At the binary-encounter-Bethe (BEB) theory on G0W0 levels//ωB97X-D3(BJ) level, gaseous Cu(nacnac)(CNMe) (name: (N,N'-dimethyl-2,4-pentanediiminato)(methyl isocyanide)copper) (remark: not checked against measurements) shows a peak total electron-impact ionisation cross-section of 36.0 Å² and an electron ionization (EI) cross-section peak energy of 79 eV. At the HSE06 hybrid DFT level, O vacancy with added H near the amorphous Al₂O₃/amorphous SiO₂ interface (within non-crystalline Al₂O₃, 5.2 Å from interface no. 1) (remark: one site in one model; its depth differs with its charge) shows a M_tot (spin) for charge state +1 of 0.00 μB, a length of the shortest bond formed by the H atom, with Al, charge state +1 of 1.634 Å and an intrinsic atomic orbital (IAO) partial charge of H in charge state +1 of -0.24 e. At the HSE06 ΔSCF on r²SCAN+rVV10 geometries level, a surface Si atom (bonded to 2 Si and Ge, and to N of the adsorbate; 0.7 Å below the adsorbate-free surface's top heavy atom) beside intact adsorbed NH3 on buckled-dimer Si₀.₅Ge₀.₅(100)p(2×2) surface without adsorbates (surface coverage 0.82 nm⁻²) (remark: one random arrangement of the alloy) shows a Si 2p3/2 core-level binding energy (CLBE, from the surface's pre-adsorption vacuum level, aligned to one measured peak) of 104.95 eV and a Si 2p3/2 binding energy shift relative to the substrate peak of 0.72 eV. According to r2SCAN meta-GGA, an O atom (neighbours Ga at 1.85 Å (which has 4 O), Zn at 1.86 Å (3 O), Zn at 1.92 Å (4 O); 3.38 Å from the defect) at an O vacancy holding one H (charge +1; as H on metal; the missing O was bonded to 2 In and 1 Zn; nearest metals In at 2.1 Å, Zn at 2.5 Å, Zn at 2.6 Å, In at 2.7 Å and Zn at 3.2 Å) in amorphous In-Ga-Zn oxide (In:Ga:Zn = 2:1:2) (remark: such values missed their lab check; a learned potential made the glass) has an oxygen-17 quadrupolar coupling C_Q of 4.46 MHz and a quadrupole asymmetry parameter η of 0.34. According to r2SCAN meta-GGA, silver at the coincidence-lattice interface of molybdenum (110) with the tantalum-terminated (0001) face of WC-type TaN (solute on the most open Mo site, one per 1.05 nm², 15:14 cell match, 0.4° rotation, TaN strain 1.4% and -0.7%) (remark: not checked against measurements; an idealized interface, with no sites tried inside the TaN) has a segregation energy from substitutional solution in bulk molybdenum (negative when the solute is bound) of -0.28 eV. According to r2SCAN meta-GGA, P42/nmc-phase ZrO₂ containing Al on 12.5% of cation sites and compensating vacancies on 3.12% of O sites, with the dopants grouped on neighbouring sites (supercell of Zr₂₈Al₄O₆₂, σ_ij = 0 for all components) (remark: not checked against measurements; the tetragonal cell is distorted, and is tetragonal only on average) has a mean optical dielectric constant of 4.77. According to rev-vdW-DF2, NH3 adsorbed on Ir(111) precovered with 7.8 Cl per nm² (1.03 nm² cell) (remark: the layer rearranges into a higher form than its reference, and a lower one may exist; the search may have missed a lower arrangement of the layer) has a d_min(N–Ir), adsorbate N to surface Ir of 2.10 Å and a d_N–H of the adsorbed species of 1.04 Å. According to r2SCAN meta-GGA, a carbon–nitrogen defect pair (C_Ge–N_Ge) in diamond-cubic Ge (spin state with total moment 0 μB for defect charge -1 and 1 μB for defect charge -2, metastable form of the defect at charge -1) (remark: it has rearranged away from the named sites; one charge is never the lowest (negative U); depends on the cell's size) has a ΔQ (-1/-2) of 1.53 amu^½ Å and a largest shift in atomic position between the relaxed -1 and -2 charge states of 0.07 Å. At the rev-vdW-DF2 level, the oxygen atom adsorbed on the (111) surface of copper (O coverage 9.9 atoms/nm² (5 per cell), most weakly bound adatom at its most stable site, the rest staying adsorbed) (remark: the layer reconstructs the surface, and other reconstructions may be lower; metastable, as a structure with a displaced host atom lies over 1 eV lower) shows a magnitude of the largest host-atom displacement from all O in the simulation cell of 1.51 Å and a lattice distortion energy of the host per cell, induced by all O atoms together of 3.75 eV. According to r²SCAN+rVV10, the ligand transfer O* + BBr3 → O-BBr2* + Br*, which hands Br to a top Zr atom (originally bonded to 6 O) on clean m-ZrO₂(1̄11) (cell area 1.33 nm²) (remark: not checked against measurements) has a binding energy of the reactant on the surface before reaction (negative if bound) of -3.13 eV. At the r2SCAN meta-GGA level, an O atom (bonded to 2 In, 1 Ga and 1 Zn; 2.52 Å from the defect) at an O vacancy with one H 3.6 Å away (charge -1; as H on metal; the missing O was bonded to 2 In, 1 Ga and 1 Zn; the metals nearest to the vacant site are Zn at 1.8 Å, In at 1.8 Å, Zn at 2.5 Å, In at 2.7 Å and In at 3.5 Å) in a-In–Ga–Zn–O with cation ratio In:Ga:Zn = 4:1:1 (remark: such values missed their lab check; a learned potential made the glass; it may ionize in a larger cell; metals trap two of the electrons, and in HSE06 such forms are almost never as stable as charge +1; the sign means little, as η is near 1) shows an oxygen-17 quadrupolar coupling C_Q of 2.86 MHz and a quadrupole asymmetry parameter η of 0.92. According to LAK on r²SCAN geometries, a Ga atom (bonded to 5 O; 3.39 Å from the defect) at an O vacancy holding one H (charge -1; as H on metal; the missing O was bonded to 1 In and 2 Ga; nearest metals Ga at 1.7 Å, Ga at 2.1 Å, Ga at 2.5 Å, In at 3.2 Å and In at 3.4 Å) in a-In–Ga–Zn–O with cation ratio In:Ga:Zn = 1:2:1 (remark: such values missed their lab check; a learned potential made the glass; metals trap two of the electrons, and in HSE06 such forms are almost never as stable as charge +1; includes a lasting rearrangement of the glass) has a ⁷¹Ga QCC (C_Q) of -17.0 MHz. At the r²SCAN+rVV10 level, (Zn, Sn) co-doped layered hexagonal AlN with 25% Zn and 25% Sn on the cation sites, layers held flat (relaxed lattice parameters and positions (zero stress), one Al₂₄Zn₁₂Sn₁₂N₄₈ SQS, no configurational averaging) shows an effective coordination number (ECN) of Al of 4.1, a mean bond length around Al of 1.944 Å, an effective coordination number (ECN) of Zn of 3.7, a mean bond length around Zn of 2.047 Å, an effective coordination number (ECN) of Sn of 4.5 and a mean bond length around Sn of 2.088 Å. According to r2SCAN meta-GGA, a free-standing (111) slab, 3.95 nm thick, of cubic Rh (space group #225) (18-layer slab) (remark: not checked against measurements; magnetic here, unlike the bulk, perhaps spuriously) has a per-atom excess energy E_exc vs. bulk (0 K) of 0.096 eV/atom and a (E − E_bulk)/A at 0 K (A the nominal surface area) of 2.22 J/m². According to r²SCAN+rVV10//rev-vdW-DF2, the reaction AlH(Cp)* → AlH* + (Cp)* on Al-terminated Ni2Al3(10-11) (remark: this method puts whole depositions too far uphill) has a reaction energy relative to isolated adsorbed species, without coadsorbate interactions of -0.59 eV. According to r²SCAN + T-matrix and Boltzmann transport, a chromium substitutional on gallium (Cr_Ga) in wurtzite GaN (space group #186) (neutral defect with 3 unpaired electrons, concentration 1 × 10²⁰ cm⁻³, directionally averaged) (remark: this method missed its lab check; leaves out scattering by the defect's spin or reorientation) has a relative decrease in lattice thermal conductivity κ_L at 300 K of 47 % and a defect-induced thermal resistivity at 300 K of 3.7 m K/kW. At the r2SCAN meta-GGA level, the C_Al-derived rearranged defect in rhombohedral Al₅Mo (space group #167) (initially on the 12c Al site) (remark: not checked against measurements; a host atom left its site as it relaxed) shows an E_f − E_f,min for C sites, Al-rich limit bounded by zero native defect formation energy of 1.43 eV, an E_f − E_f,min for C sites, Mo-rich limit bounded by zero native defect formation energy of 0.71 eV and a formation energy above that of the most favorable C site, for chemical potentials at the middle of their allowed range of 0.98 eV. According to r2SCAN meta-GGA, a Si vacancy near the Si₂N₂O/Si(001) interface (0.9 Å into the Si from interface 2, at a site bonded to 1 N + 1 O + 2 Si) (remark: one site in one model; one charge is only metastable; includes a wider rearrangement of the stack; the carrier is trapped on other atoms nearby; the same calculation in HSE06 missed its lab check) has an ε(-1/-2) − E_VBM, Si of 1.07 eV. At the r²SCAN + transition-state theory with a kT/h prefactor level, near-interfacial oxygen vacancy in the GeO₂/Ge(001) system (1.9 Å into the amorphous GeO2 from interface 1, total charge 0, reaction: Ge-Ge + H2O → Ge-OH + H-Ge) (remark: one path at one site in one model; may include a change elsewhere in the stack; not checked against measurements) shows a decadic logarithm of the forward rate constant in 1/s, corrected for zero-point energy, at 125 °C of -7.2 and a decadic logarithm of the forward rate constant in 1/s, corrected for zero-point energy, at 400 °C of 1.2. At the HSE06 hybrid DFT level, monoclinic (P21/c) HfO2 with Y on 12.5% of the cation sites and W on 6.25% of the cation sites (stress-free, one quasi-random Hf26Y4W2O64 cell) (remark: not checked against measurements) shows a smallest pseudocubic lattice constant of 5.158 Å, a b_pc (a_pc ≤ b_pc ≤ c_pc) of 5.191 Å and a longest pseudocubic lattice parameter of 5.334 Å. At the r²SCAN+rVV10 level, a polar o-phase (Pca21) Hf₀.₅Zr₀.₅O₂ (111) layer between two grounded Pt (111) contacts (6 cation planes thick, ordered alloy, fcc Pt strained to fit the film, abrupt single-domain model, polarization counted from cubic fluorite, with 1 O removed for each outermost cation at its top interface, polarized away from the top interface) (remark: not checked against measurements) shows an out-of-plane polarization at the film center normalized to the bulk value of 124 %. At the r²SCAN+rVV10 level, AlN in the NaCl (B1) structure containing 2.08% lithium and 4.17% titanium on the metal sites (relaxed lattice parameters and positions (zero stress), one Al₄₅Ti₂LiN₄₈ SQS, no configurational averaging) (remark: the same calculation in HSE06 missed its lab check) shows a calculated energy band gap (counting any defect levels) of 1.50 eV. According to LAK on r²SCAN geometries, an O atom (bonded to 3 In at 2.04 to 2.11 Å) (the higher in coupling of 2 such) in a-In₂O₃ (pristine structure from quench run 7) (remark: such values missed their lab check; a learned potential made the glass) has an oxygen-17 quadrupolar coupling C_Q of 5.71 MHz. According to r²SCAN+rVV10//rev-vdW-DF2, Al(CH3)2I adsorbed on Al-terminated D023-ZrAl3(110) (remark: the same calculation in rev-vdW-DF2 missed its lab check; some starts fell apart, so it may be short-lived) has a ΔE_ads (negative for stable adsorption) of -1.61 eV and a formation energy taking Al(s), CH₄(g), HI(g) and H₂(g) as the reference states of -1.27 eV.